Compound, Symmetry, Functional, "Plasma energy in r2SCAN, with any correction for spin-orbit coupling [eV]"
TiGeSb, No. 129, "the bands' velocities (r²SCAN, with PBEsol's spin-orbit correction)", 3.97